First-principles data

Crystal	Space group	Case	Theory	Remark	Work function φ [eV]	experiment
rhombohedral NiPtS2	R3m	ultrathin sheet, 1-layer slab	DFT (PBE)	doubtful	5.19	-
orthorhombic IrO4W(0 1 0)	Cmmm	6.8 Å thick layer	DFT (PBE)	-	5.58	-
FeSi-type GeRu(0 0 1)	-	7.2 Å thick layer	DFT (PBE)	-	4.62	-
Zr3CN2	P-3m1	(10-10) surface, 8.5 Å film	DFT-LDA	-	3.91	-
hexagonal C2SiZr(10-10)	P63mc	11.7 Å thick layer	DFT (PBE)	doubtful: the cells may differ in a second way, such as a distortion that only some of them made, so their differences needn't come from the stated change	4.13	-
CdI2-type FeI2	-	ultrathin sheet, N = 2 layers	rev-vdW-DF2	-	5.15	-
cubic Ag2CdLi(1 1 0)	Fm-3m	9.1 Å thick layer	DFT (PBE)	-	3.97	-
Si2W	-	(0001) slab, ca. 9 Å thick	DFT (PBEsol)	-	4.33	-
orthorhombic HfIn(0 1 0)	Pnma	8.2 Å thick layer	DFT (PBE)	-	4.22	-
orthorhombic ordered ZrSi0.5Ge0.5(0 1 0)	Pmn21	7.0 Å thick layer	r2SCAN meta-GGA	-	2.64	-
rock-salt HfN(1 1 0)	-	9.5 Å thick layer	DFT (PBE)	-	3.55	HfN (Fm-3m): work function 3.7 eV
orthorhombic Ge2Th(1 0 0)	Cmmm	8.0 Å thick layer	r2SCAN+D3(BJ)-ATM	-	4.10	-